Co2Sb2TeS [P21]
functional: MACE-MPA-0 (machine-learned potential)
formation energy: -0.2 eV/atom

η-AuSn4 [Ccce]
functional: r2SCAN meta-GGA
formation energy: 0.0 eV/atom
experiment: AuSn4 (phase not stated): formation enthalpy = -9.25 kcal/mol, or -0.0802 eV/atom (298.15 K)

V-Mo compound VMo [Pmmn]
functional: vdW-DF-cx
remark: doubtful: it includes the strain energy of another functional's geometry
formation energy: -0.1 eV/atom

scandium sulfide Sc5S6 [C2/m]
functional: r2SCAN meta-GGA
formation energy: -2.3 eV/atom

ordered Pt4Zn0.5Cd2.5Al [Amm2]
functional: r2SCAN meta-GGA
formation energy: -0.6 eV/atom

Fe-Ni-Pt compound FeNiPt5 [Imm2]
functional: r2SCAN meta-GGA
remark: doubtful: it includes the strain energy of another functional's geometry
formation energy: -0.1 eV/atom

Nb-Cu-Zn compound Nb2CuZn3 [P63/mmc]
functional: BEEF-vdW
remark: doubtful: it includes the strain energy of another functional's geometry
formation energy: -0.1 eV/atom

La5NS4 [I4/mmm]
functional: PET-OMat-S (machine-learned potential)
formation energy: -2.0 eV/atom

Pt-Ag compound Pt2Ag7 [P-62m]
functional: r2SCAN meta-GGA
formation energy: 0.0 eV/atom

hafnium iridium aluminum silicide Hf3IrAl3Si2 [P-62m]
functional: r2SCAN meta-GGA
formation energy: -0.8 eV/atom

Hf-Ni-Ag compound Hf2NiAg3 [P4mm]
functional: r2SCAN meta-GGA
remark: doubtful: it includes the strain energy of another functional's geometry
formation energy: -0.1 eV/atom

MnFe2Pt8 [C2/m]
functional: r2SCAN+rVV10
remark: doubtful: it includes the strain energy of another functional's geometry
formation energy: -0.3 eV/atom

AgSbSe [Pnma]
functional: r2SCAN+rVV10+SOC
remark: doubtful: it includes the strain energy of another functional's geometry
formation energy: -0.1 eV/atom

Cs2NiBrCl5 [I4mm]
functional: GGA-PBEsol
formation energy: -1.2 eV/atom

scandium hafnium phosphide Sc2HfP2 [P4/mbm]
functional: r2SCAN meta-GGA
formation energy: -1.3 eV/atom

CoPSe [Pbca]
functional: r2SCAN+rVV10
formation energy: -0.5 eV/atom

Cu3AgZn2Si2S8 [P1]
functional: PET-OMat-S+D3(BJ) (machine-learned potential)
formation energy: -0.6 eV/atom

Sr2Mg2Zn3AuGa4 [Cm]
functional: r2SCAN meta-GGA
formation energy: -0.4 eV/atom

AgCu2PS4 [Pmn21]
functional: GGA-PBEsol
formation energy: -0.3 eV/atom

zircon (ZrSiO4)
functional: SCAN
formation energy: -3.5 eV/atom
experiment: formation enthalpy = -2033.4 kJ/mol (zircon)

Bi2Sb4SeTe8 [C2/m]
functional: r2SCAN+D3(BJ)
formation energy: -0.2 eV/atom

Ba-Au-In compound Ba3Au2In7 [R-3m]
functional: SevenNet-0 (machine-learned potential)
formation energy: -0.5 eV/atom

SrAuP [Cmc21]
functional: MS1
remark: doubtful: it includes the strain energy of another functional's geometry
formation energy: -0.9 eV/atom

Cu4ScInAl2Se8 [Amm2]
functional: GGA-PBEsol
formation energy: -0.6 eV/atom